First-principles data

At the HSE06 ΔSCF on r2SCAN geometries level, Ge on Al's site next to Si on Al's site in α-Al2O3 [R-3c] (charge -2, atom: Si with 3 O at 1.63 Å and 1 Ge at 2.21 Å, part of the defect) (remark: such values missed their lab check; the frozen core may make Si's shifts 10 to 20% too large) shows a core-level Si 2p binding-energy shift (relative to Si on Al's site at charge +1) of -3.37 eV.

At the RPBE ΔSCF on r2SCAN+rVV10 geometries level, a Cl atom (bonded to 3 Ru of the surface; one of 2 alike) of the adsorbed product of the step SiH2Cl* → SiH2* + Cl* (earlier: SiH2Cl2 dissociates at its bond to Cl) on adsorbate-free Ru(0001) (at a coverage of 0.99/nm²) (remark: its lab check passed, but had no case like this; two H had left the Si atom beforehand, which the equation doesn't show; the product may have lower forms) shows a core-level Cl 2p3/2 binding energy (from the Fermi level, calibrated to one measured line) of 198.81 eV.

At the ωB97M-V//r2SCAN+rVV10 level, AlMe2(OiPr) adsorbed on amorphous SiO2 with 4.1 OH per nm² (molecularly adsorbed at 0.69 per nm²) (remark: the same calculation in r2SCAN+rVV10 missed its lab check; one small patch, and a learned potential made the glass; counts from the monomer, though the vapour can be largely dimers; the surface is metastable, as it has a lower form; at best metastable, as a reacted form is lower in r2SCAN+rVV10) shows an adsorption energy (negative if bound) of -1.93 eV.

At the harmonic transition-state theory on RPBE//rev-vdW-DF2 level, the reaction Ti(CH3CH(CH3)O)2* → Ti(CH3CH(CH3)O)(CH3C(CH3)O)* + H* on Al-terminated Al3Ti(110) (remark: the barrier may be too low, as DFT didn't follow the whole path) shows a log10 of the forward rate constant in s⁻¹ (200 °C) of 2.1, a log10 of the forward rate constant in s⁻¹ (300 °C) of 3.8 and a log10 of the forward rate constant in s⁻¹ (400 °C) of 5.1.

At the HISS level, a substitutional Hg dopant (Hg(Ge)) in diamond-cubic germanium [Fd-3m] (total magnetic moment 2 μB for q = 0 and 1 μB for q = -1) (remark: the spin is unsure; such values missed their lab check) shows a vertical emission energy if radiative (electron capture at charge 0) of 0.79 eV, a vertical photoionization energy (electron release from charge -1) of 0.93 eV, a vertical emission energy if radiative (hole capture at charge -1) of 0.13 eV and a vertical photoionization energy (hole release from charge 0) of 0.27 eV.

At the PBEsol level, wurtzite MgO with 5 Be for Mg in 16 formula units (stress-free, lowest-energy arrangement identified) (remark: not checked against measurements; the rock-salt cell is probably only metastable; the wurtzite cell's phonons weren't tested) shows an energy relative to the rock-salt phase of -65.3 meV per formula unit.

At the r2SCAN level, an O atom (bonded to 2 In and 1 Ga; 2.70 Å from the defect) at an O vacancy (charge 0; the missing O was bonded to 2 In and 2 Ga; nearest metals Ga at 1.8 Å, In at 1.9 Å, Ga at 2.2 Å, In at 2.7 Å and Ga at 3.3 Å) in amorphous In-Ga oxide (In:Ga = 3:1) (remark: such values missed their lab check; a learned potential made the glass; it may ionize in a larger cell) shows a quadrupole coupling C_Q of ¹⁷O of 4.17 MHz and a field-gradient asymmetry η of 0.35.

At the r2SCAN+rVV10 level, the reaction Zr-O + H2O → Zr-OH + H-O of one molecule with one Zr-O bond in vitreous ZrSiO4 (at one 2.02 Å bond picked for a low product, with the attacked Zr bonded to 6 O, and the leaving O to 3 Zr at angles of 92° and 159° to the bond, in the product) (remark: a learned potential made the glass; other bonds change too; the attacked bond doesn't fully break) shows a distance from the attacked Zr to the leaving O of 2.19 Å, a distance from the attacked Zr to the molecule's O of 2.15 Å, a distance from the molecule's O to the transferred H of 3.02 Å and a distance from the leaving O to the transferred H of 0.98 Å.

At the r2SCAN+rVV10 level, one ruthenium atom on an unsupported, defect-free monolayer of 1H-MoS2 (at the top of the penetration barrier) shows a deformation energy of the sheet of 7.22 eV.

According to ωB97X-D3(BJ), gaseous FCO⁻ (singlet, much stretched, anion of: fluoroformyl radical) has a Hirshfeld charge on the C atom of -0.15 e, a Hirshfeld charge on the O atom of -0.29 e and a Hirshfeld charge on the F atom of -0.56 e.

At the transition-state theory with Eckart tunneling on PBE0-D3(BJ)//ωB97X-D3(BJ) level, the gas-phase oxidative addition Rh(EtCp) + NH3 → RhH(EtCp)(NH2) (remark: the same calculation in ωB97M-V missed its lab check on rates; needs a change of spin, so may be far slower; may be far slower at low pressure) shows a log10 of the rate constant in cm³ molecule⁻¹ s⁻¹ (100 °C, triplet path, high-pressure limit) of -14.6, a log10 of the rate constant in cm³ molecule⁻¹ s⁻¹ (200 °C, triplet path, high-pressure limit) of -14.4, a log10 of the rate constant in cm³ molecule⁻¹ s⁻¹ (300 °C, triplet path, high-pressure limit) of -14.2 and a log10 of the rate constant in cm³ molecule⁻¹ s⁻¹ (400 °C, triplet path, high-pressure limit) of -14.0.

According to r2SCAN+rVV10//rev-vdW-DF2, the elementary step SiHCl* → SiCl* + H* at the Ni/Si-terminated (111) surface of NiSi (remark: not checked against measurements) has a reaction energy (each species adsorbed separately) of -1.05 eV.